DFT results

Ba2BiAs2 [Cmmm]
functional: r²SCAN+rVV10
V$_{zz}$(Ba): 5.37 ×10²¹ V/m²
quadrupole asymmetry parameter for barium: 0.22
Ba quadrupolar coupling magnitude: 30.7 MHz
highest Ba NQR frequency: 15.5 MHz
V$_{zz}$(Bi): 139 ×10²¹ V/m²
quadrupole asymmetry parameter for bismuth: 0.18